Calculated properties

Formula	System	Functional	Remark	Preferred charge state in the p-type limit (Fermi level at the Al$_{0.25}$Ga$_{0.75}$N VBM) [e]	Most stable defect charge when the Fermi energy is at the bottom of the Al$_{0.25}$Ga$_{0.75}$N conduction band [e]
N vacancy near the Si$_{3}$N$_{4}$/polar-Al$_{0.25}$Ga$_{0.75}$N interfaces	3.9 Å into the Al0.25Ga0.75N from interface 1, the metal face, (0001), of Al0.25Ga0.75N against Si3N4, at a site bonded to 4 Ga	r2SCAN	one site in one model; shallow levels aren't counted	3	-1